DFT results

formula & case & theory & remark & result \\
\hline
bare, unpassivated amorphous Al2O3 & B atom (in BCl2; bonded to 2 Cl, and to 2 O of the surface) of reacted BCl3 (split into BCl2 (on Al and O) and Cl (on Al)), at a coverage of 0.90/nm² & PBEsol ΔSCF on r2SCAN+rVV10 geometries & not checked against measurements; one small patch, and a learned potential made the glass; other products may be lower & B 1s core-level shift with respect to B bound to 3 Cl atoms in gaseous BCl3 -0.75 eV \\
H_i close to the Si(001)–HfO2 boundary & 7.9 Å into the Si from interface 2, lower (001) face of Si against HfO2, bonded to 2 Si at charge +1 and to 1 Si at charge -1 & r2SCAN & one site in one model; a metastable level in HSE06; its depth differs with its charge; the same calculation in HSE06 missed its lab check & (0/-1) charge transition level above the Si VBM 0.59 eV \\